Simulation summary

According to r²SCAN, SrPd4Ga6 in P-6m2 has an absorption of a small sphere in water (400 to 700 nm) of 22 μm²/μm³ and an absorption of a small sphere in water (700 to 1350 nm) of 3.2 μm²/μm³.